{"compound": "Pt3Co", "space_group": "I4/mmm", "method": "r2SCAN+rVV10", "remark": "doubtful: it includes the strain energy of another functional's geometry", "formation energy from the elements [eV per atom]": -0.09}